DFT results

Cu–CH₃CH(CH₃)NC(CH₃)NC(CH₃)CH₃ bond cleavage in adsorbed Cu(CH₃CH(CH₃)NC(CH₃)NC(CH₃)CH₃) on Cu(111), with both fragments staying adsorbed
functional: rev-vdW-DF2
remark: this method puts whole depositions too far uphill
reaction energy (each species adsorbed separately): 0.89 eV